First-principles data

Compound & Symmetry & System & Method & Remark & Result \\
\hline
2H-CuYO2 & P63/mmc, No. 194 & missing O atom, at the defect's most favorable μ limit & r2SCAN with HSE06 band edges & further charges may be stable & formation energy at the VBM for charge state +2 1.66 eV; formation energy at the VBM for charge state +1 2.63 eV; formation energy at the VBM for charge state 0 3.96 eV \\
beta-Si3N4 & P63/m, No. 176 & Na replacing Si, at the defect's most favorable μ limit & r2SCAN with HSE06 band edges & - & formation energy at the VBM for charge state +3 6.32 eV; formation energy at the VBM for charge state +2 7.64 eV; formation energy at the VBM for charge state 0 8.52 eV; formation energy at the VBM for charge state -1 9.79 eV; formation energy at the VBM for charge state -2 11.64 eV; formation energy at the VBM for charge state -3 14.25 eV \\
orthorhombic BeSiN2 & Pna21 & Si on Be's site, in the growth that favours it most & r2SCAN with HSE06 band edges & further charges may be stable & formation energy at the VBM for charge state +2 -5.12 eV; formation energy at the VBM for charge state +1 -0.28 eV; formation energy at the VBM for charge state 0 4.40 eV \\
y-Y2Si2O7 & - & interstitial H, at the defect's most favorable μ limit & r2SCAN with HSE06 band edges & - & formation energy at the VBM for charge state +1 -2.11 eV; formation energy at the VBM for charge state -1 6.13 eV \\